Simulation summary

When the (210) surface of tetragonal ScNi4As2 in P42/mnm, tetragonal (no spin) is calculated with DFT-r2SCAN, the electron work function is 3.99 eV.